| compound | method | theoretical energy band gap [eV] |
|---|---|---|
| scheelite-type HfGeO4 | HSE06@PBE | 6.21 |